hybrid DFT (HSE06) gives rubidium tin arsenide (Rb2SnAs2) (Ibam, orthorhombic) a calculated band gap E_g of 1.48 eV.
r2SCAN+rVV10 predicts that Rb2AgVS4 (Fddd) has a density ρ of 3.46 g/cm³, an energy above the convex hull of competing phases of -33 meV atom⁻¹ and a crystal binding energy relative to isolated atoms of 3.88 eV per atom.
DFT (r2SCAN) predicts that LuRuO4 (P21/c) has a cell volume per atom of 11.6 Å^3/atom.
DFT (r2SCAN) gives cesium lithium cadmium selenide (CsLi3Cd2Se4) (P3m1, trigonal) a formation enthalpy of -1.15 eV per atom.
r2SCAN+U gives strontium calcium manganese oxide (Sr3CaMn2O8) (P4mm, tetragonal) a largest site-resolved magnetic moment of 2.53 μ_B, a magnetisation μ_0M of 0.00 T and an energy advantage of parallel spin alignment over the best alternative arrangement of -59 meV per magnetic atom.
PBEsol+DMFT at 600 K with a fixed double counting gives Co6PdPt (Fm-3m) (double counting: fixed, kelvin: 600) a relative DMFT spectral weight of the magnetic ions at the poorer gap edge (taken as 0 for no gap or a gap set by a wide band) of 0.0 %.
r2SCAN+rVV10 gives cesium lanthanum cobalt sulfide (Cs2La2CoS5) (P3m1, trigonal) a magnetic moment of 0.00 μB per atom.
DFT (r2SCAN) predicts that lithium indium hafnium oxide (LiInHfO4) (Imma, orthorhombic) has a calculated band gap E_g of 3.55 eV.